With HSE06 on r2SCAN+rVV10 geometries, we obtain for polar orthorhombic (Pca21) HfO2 with Y on 6.25% of the cation sites and Nb on 6.25% of the cation sites ((001) film at 0% biaxial strain, one quasi-random Hf28Y2Nb2O64 cell, uniform polarization reversal through the tetragonal structure) (remark: not checked against measurements) a switching barrier of 61.8 meV per formula unit.
Calculations on Hf0.5Zr0.5O2:Mg (Pca2₁, 6.25% cation-site substitution, 3.12% of O sites vacant for charge balance) ((001) layer under equibiaxial strain of +2%, one Hf15Zr15Mg2O62 special quasi-random cell, domain-wall-free switching through Pbcm with oxygen displaced across the cation layers) with r2SCAN+rVV10 (remark: not checked against measurements) yield a switching barrier of 158.4 meV per formula unit, an energy of the reversed state relative to the start, with the dopants left in place of 19.4 meV per formula unit and a spontaneous polarization (half the charge switched along c) of 70.4 μC/cm².
Calculations on orthorhombic Pca2₁ ZrO2 (-2% biaxially strained (011) film, homogeneous polarization reversal along the T-phase path) with LDA (remark: not checked against measurements) yield a switching barrier of 31.3 meV per formula unit and a spontaneous polarization (half the charge switched along c) of 59.8 μC/cm².
With r2SCAN+rVV10, we obtain for Ce-substituted Pca2₁ Hf0.5Zr0.5O2, 12.5% of cation sites ((111)-oriented film at 0% biaxial strain, single Hf14Zr14Ce4O64 special quasirandom structure, lowest unconstrained polarization-switching path found for 32 formula units) (remark: not checked against measurements) a switching barrier of 36.9 meV per formula unit.